DFT results

Within DFT-PBEsol, the (110) surface of fluorite-type ScH2 (space group Fm-3m) (10.0 Å film) is found to have a density of electronic states g(E) within roughly 0.2 eV on either side of the Fermi level of 0.262 states/eV per atom.